DFT results

monoclinic GaPoBr (No. 14), tin on the gallium site; r2SCAN+rVV10 with HSE06 band edges; unpaired electron count at charge +1: 0.00; unpaired electron count at charge 0: 1; unpaired electron count at charge -1: 0.00
monoclinic Cu2B2SeS3 (No. 5), hydrogen interstitial, in the growth that favours it most; r2SCAN with HSE06 band edges; formation energy at the VBM for charge state +1: 1.33 eV; formation energy at the VBM for charge state -1: 3.15 eV